At the r²SCAN + T-matrix and Boltzmann transport level, substitutional sodium (Na_C) in diamond (C) (1 × 10^20 defects per cm^3, each with charge +1 and 2 unpaired electrons, no phonon scattering by free carriers) (remark: this method missed its lab check on dopants that give free carriers; leaves out scattering by the defect's spin or reorientation; rough, as its spin state depends on the k-points) shows a mean phonon-defect scattering rate from the mass change alone (4 THz) of 0.038 ns⁻¹, a mean phonon-defect scattering rate from the mass change alone (6 THz) of 0.21 ns⁻¹, a mean phonon-defect scattering rate from the mass change alone (8 THz) of 0.80 ns⁻¹, a mean phonon-defect scattering rate from the mass change alone (12 THz) of 7.4 ns⁻¹, a mean phonon-defect scattering rate from the mass change alone (16 THz) of 49 ns⁻¹ and a mean phonon-defect scattering rate from the mass change alone (24 THz) of 44 ns⁻¹.

At the r²SCAN + T-matrix and Boltzmann transport level, substitutional aluminum (Al_Ge) in Ge (-1 charge state, 1 × 10²⁰ defects per cm³, excluding phonon scattering by free carriers) (remark: this method missed its lab check on dopants that give free carriers) shows a mean phonon-defect scattering rate from the mass change alone (0.5 THz) of 0.0042 ns⁻¹, a mean phonon-defect scattering rate from the mass change alone (1 THz) of 0.070 ns⁻¹, a mean phonon-defect scattering rate from the mass change alone (1.5 THz) of 0.42 ns⁻¹, a mean phonon-defect scattering rate from the mass change alone (2 THz) of 2.6 ns⁻¹, a mean phonon-defect scattering rate from the mass change alone (3 THz) of 16 ns⁻¹ and a mean phonon-defect scattering rate from the mass change alone (4 THz) of 18 ns⁻¹.

According to HSE06 (partly with r²SCAN force constants) + T-matrix and Boltzmann transport, a nickel substitutional on silicon (Ni_Si) in 3C-SiC (F-43m, no. 216) (+2 charge state, 1 × 10²⁰ defects per cm³, excluding phonon scattering by free carriers) (remark: the same calculation in r2SCAN missed its lab check on dopants that give free carriers; from a small supercell, whose images affect the defect strongly) has a mean phonon-defect scattering rate from the mass change alone (2 THz) of 0.086 ns⁻¹, a mean phonon-defect scattering rate from the mass change alone (3 THz) of 0.52 ns⁻¹, a mean phonon-defect scattering rate from the mass change alone (4 THz) of 2.2 ns⁻¹, a mean phonon-defect scattering rate from the mass change alone (6 THz) of 29 ns⁻¹, a mean phonon-defect scattering rate from the mass change alone (8 THz) of 110 ns⁻¹ and a mean phonon-defect scattering rate from the mass change alone (12 THz) of 43 ns⁻¹.

According to HSE06 (partly with r²SCAN force constants) + T-matrix and Boltzmann transport, a zirconium substitutional on gallium (Zr_Ga) in β-Ga2O3 (octahedral Ga site, +1 charge state, free-carrier scattering neglected, defect concentration 1×10²⁰ cm⁻³) (remark: the same calculation in r2SCAN missed its lab check on dopants that give free carriers; the longest shear waves are probably too slow) has a mean phonon-defect scattering rate from the mass change alone (1 THz) of 0.0078 ns⁻¹.

At the HSE06 (partly with r²SCAN force constants) + T-matrix and Boltzmann transport level, a phosphorus substitutional on oxygen (P_O) in α-Al2O3 (-1 charge state, 1 × 10²⁰ defects per cm³, excluding phonon scattering by free carriers) (remark: the same calculation in r2SCAN missed its lab check on dopants that give free carriers) shows a mean phonon-defect scattering rate from the mass change alone (2 THz) of 0.023 ns⁻¹, a mean phonon-defect scattering rate from the mass change alone (3 THz) of 0.12 ns⁻¹, a mean phonon-defect scattering rate from the mass change alone (4 THz) of 0.43 ns⁻¹, a mean phonon-defect scattering rate from the mass change alone (6 THz) of 3.2 ns⁻¹, a mean phonon-defect scattering rate from the mass change alone (8 THz) of 11 ns⁻¹ and a mean phonon-defect scattering rate from the mass change alone (12 THz) of 26 ns⁻¹.

According to r²SCAN + T-matrix and Boltzmann transport, a vanadium substitutional on gallium in GaP (1×10^20 uncharged defects per cm³, each with 2 unpaired electrons) (remark: this method missed its lab check; leaves out scattering by the defect's spin or reorientation) has a mean phonon-defect scattering rate from the mass change alone (0.5 THz) of 0.00066 ns⁻¹, a mean phonon-defect scattering rate from the mass change alone (1 THz) of 0.012 ns⁻¹, a mean phonon-defect scattering rate from the mass change alone (1.5 THz) of 0.070 ns⁻¹, a mean phonon-defect scattering rate from the mass change alone (2 THz) of 0.30 ns⁻¹ and a mean phonon-defect scattering rate from the mass change alone (3 THz) of 4.3 ns⁻¹.

At the r²SCAN + T-matrix and Boltzmann transport level, a magnesium substitutional on gallium (Mg_Ga) in GaN (-1 charge state, 1 × 10²⁰ defects per cm³, excluding phonon scattering by free carriers) (remark: this method missed its lab check on dopants that give free carriers) shows a mean phonon-defect scattering rate from the mass change alone (1 THz) of 0.018 ns⁻¹, a mean phonon-defect scattering rate from the mass change alone (1.5 THz) of 0.092 ns⁻¹, a mean phonon-defect scattering rate from the mass change alone (2 THz) of 0.28 ns⁻¹, a mean phonon-defect scattering rate from the mass change alone (3 THz) of 1.4 ns⁻¹, a mean phonon-defect scattering rate from the mass change alone (4 THz) of 4.9 ns⁻¹ and a mean phonon-defect scattering rate from the mass change alone (6 THz) of 37 ns⁻¹.

According to r²SCAN + T-matrix and Boltzmann transport, a phosphorus substitutional on nitrogen (P_N) in c-BN (neutral defects at 1e20 cm⁻³) (remark: this method missed its lab check) has a mean phonon-defect scattering rate from the mass change alone (3 THz) of 0.043 ns⁻¹, a mean phonon-defect scattering rate from the mass change alone (4 THz) of 0.14 ns⁻¹, a mean phonon-defect scattering rate from the mass change alone (6 THz) of 0.89 ns⁻¹, a mean phonon-defect scattering rate from the mass change alone (8 THz) of 3.8 ns⁻¹, a mean phonon-defect scattering rate from the mass change alone (12 THz) of 49 ns⁻¹ and a mean phonon-defect scattering rate from the mass change alone (16 THz) of 75 ns⁻¹.